Simulation summary

r2SCAN+SOC run on CaPd2GeSi (space group I4mm), Sn substituting for Si, 1 in 5 finished: electronic density of states near the Fermi level (within about 0.4 eV) = 0.479 states/eV per atom
PBEsol run on Pb3Cd2S5 (space group C2/m), In substituting for Pb (site 1 of 2), 1 in 9 finished: theoretical largest energy gap near the Fermi level = 0.500 eV, theoretical energy gap between occupied and unoccupied states = 0.000 eV
DD-RSH-CAM run on monoclinic KC2N2I (space group C2/m) finished: theoretical largest energy gap near the Fermi level = 7.954 eV, theoretical energy gap between occupied and unoccupied states = 7.954 eV
PET-MAD-S 1.6 (machine-learned potential) run on trigonal CaSr4Ba7 (space group P-3m1) finished: K0 = 8 GPa
BEEF-vdW run on 1T-TaSe2 (space group P-3m1) finished: electronic density of states near the Fermi level (within about 0.4 eV) = 0.509 states/eV per atom
GAM run on trigonal NbB2 (space group P-3m1), vanadium replacing Nb, 1 in every 18 substituted finished: ΔE_sub = 0.5 eV
HSE06 run on UIr3 (space group Pm-3m), (111) surface, 6.9 Å film finished: theoretical band gap = 0.0 eV; vs experimental value: bulk UIr3 (AuCu3 type, Pm-3m): band gap = 0 eV (a metal, no gap)
PBEsol run on (11-20) rhombohedral AlCu5AgPt surface (space group R3m), slab thickness = 4.2 Å finished: WF = 4.7 eV
GAM run on hexagonal ordered Ba0.75Sr0.25 (space group P-6m2), Lu replacing Ba (next to 12 Ba), 1 in every 27 substituted (remark: doubtful: it includes the strain energy of another functional's geometry) finished: ΔE_sub = 1.2 eV
r2SCAN run on (100) tetragonal AlZnZr2 surface (space group I4/mmm), slab thickness = 10.7 Å finished: average nearest-neighbour interatomic distance = 2.907 Å, slab thickness between the outermost nuclei = 8.718 Å, shortest interatomic distance d_min = 2.865 Å
LDA run on trigonal Pt2TaS2Se4 (space group P3m1), neutral S on the Se site (site 2 of 4), 36-atom supercell, elemental reference states (remark: doubtful: it includes the strain energy of another functional's geometry) finished: formation energy E_f = -0.4 eV
PBEsol run on Ni2Ag2Cu2Al9 (space group P3m1), neutral Ni vacancy (site 2 of 2), 45-atom cell, from the pure elements finished: formation energy E_f = 2.1 eV
MS-PBEl run on rhombohedral BiLa2Te (space group R-3m), P replacing Te, 1 in every 7 substituted finished: electronic density of states near the Fermi level (within about 0.4 eV) = 0.438 states/eV per atom
PBEsol run on tetragonal ordered Sn0.2Ge0.8 (space group I4_1/a) (remark: without LO-TO splitting) finished: highest Γ-point phonon frequency = 271 cm⁻¹
WC run on monoclinic ordered Sn0.5Ge0.5Te (space group C2), Tl replacing Sn (site 2 of 3), 1 in every 9 substituted (remark: doubtful: it includes the strain energy of another functional's geometry) finished: ΔE_sub = -0.1 eV
BEEF-vdW run on cinnabar-type HgO, Fe replacing Hg, 1 in every 12 substituted (remark: doubtful: it includes the strain energy of another functional's geometry) finished: ΔE_sub = -1.5 eV
LDA run on V (space group Im-3m), (10-11) surface, 10.2 Å film (remark: doubtful: it includes the strain energy of another functional's geometry) finished: γ_surf = 2.7 J m-2; vs experimental value: V (bcc, Im-3m): mean surface energy = 2.5 J/m²
r2SCAN-L run on orthorhombic GaVHf (space group Imma), W replacing vanadium, 1 in every 12 substituted finished: electronic density of states near the Fermi level (within about 0.4 eV) = 0.905 states/eV per atom
r2SCAN run on tetragonal GaPdRhBa2 (space group P4/nmm), neutral vacancy on the Ga sublattice, calculated in a cell of 30 atoms finished: mean outward NN displacement Δr around the defect = -0.178 Å, maximum host-atom displacement Δr_max = 0.184 Å
optB88-vdW run on LaYNiCu (space group F-43m), (110) surface, 9.8 Å film finished: electronic density of states near the Fermi level (within about 0.2 eV) = 0.914 states/eV per atom
MS1 run on triclinic Pd3As (space group P1), neutral H at an interstitial site, 32-atom cell, Pd-rich growth conditions (remark: doubtful: it includes the strain energy of another functional's geometry) finished: formation energy E_f = 0.2 eV
PBEsol run on tetragonal Co2Fe9Mn (space group P4/mmm), Mo replacing Fe (site 4 of 4), 1 in every 18 substituted finished: unit-cell edge length a = 3.965 Å, c-axis lattice parameter = 8.469 Å, average distance from the dopant site to its 8 nearest neighbors = 2.475 Å, lattice volume change on a per-atom basis = 2.105 %
vdW-DF3-opt2 run on LaPdPb (space group P-62m), (10-10) surface, 20.1 Å film finished: electronic density of states near the Fermi level (within about 0.2 eV) = 0.515 states/eV per atom
HSE12s run on (010) monoclinic Mo4W2Ta surface (space group Cm), slab thickness = 4.7 Å finished: WF = 3.7 eV